Calculated properties

According to rev-vdW-DF2, SiOC(CH3)(CHC(CH3)(O)) adsorbed on Ir(100) has a net Bader charge on the adsorbate of 0.63 e, a work function change on adsorption (one adsorbate per 1.19 nm²) of -1.29 eV and a highest harmonic wavenumber of the adsorbate of 3067 cm-1. At the r2SCAN+rVV10 level, TiN(111) with a full layer of F in place of the next N layer, with adsorbed CF2 (adsorbed without dissociation, 1.08/nm²) (remark: an idealized termination; a bond of the surface opens) shows a net Bader charge on the adsorbate of -0.27 e and a work function change on adsorption of 0.19 eV. At the rev-vdW-DF2 level, Mo(CH2CHCH2)Cp(CO)2 adsorbed on Mo(110) precovered with 9.1 O per nm² (supercell area of 1.75 nm²) shows a net Bader charge on the adsorbate of -2.24 e, a work function change on adsorption of -0.87 eV and a highest harmonic wavenumber of the adsorbate of 3156 cm-1. According to rev-vdW-DF2, Ta(CH3)3(NH)Cl2 adsorbed on the nitrogen-terminated (10-11) face of epsilon-phase TaN (remark: some starts fell apart, so it may be short-lived) has a net Bader charge on the adsorbate of -1.51 e, a work function change on adsorption (one adsorbate per 1.12 nm²) of 0.39 eV and a highest harmonic wavenumber of the adsorbate of 3273 cm-1.